First-principles data

transition-state theory on rev-vdW-DF2//r2SCAN+rVV10 (no better than guessing on published processes) gives the initial uptake of Hf(NO3)4 with no inhibitor on clean (110) surface of molybdenum in comparison with amorphous SiO2 bearing 4.1 OH per square nanometer (precursor at 10 Pa) (remark: this method missed its lab check on sticking probabilities; first steps on ideal surfaces, not a film's selectivity; one patch of a glass that a learned potential made; the slab has a lower form; this approach missed its lab check on selectivity; uptake on Mo(110) may be too high) a log10 of the uptake selectivity for Mo(110) over SiO2 (ratio of rates) at 150 °C of 4.7, a log10 of the uptake selectivity for Mo(110) over SiO2 (ratio of rates) at 250 °C of 5.0 and a log10 of the uptake selectivity for Mo(110) over SiO2 (ratio of rates) at 350 °C of 5.2.